DFT-PBE run on K₂MgTiSe₄ [Fddd, orthorhombic] finished: density = 3.00 g cm⁻³, signed distance to the hull of all other phases (positive above) = 12 meV per atom, cohesive energy = 3.62 eV per atom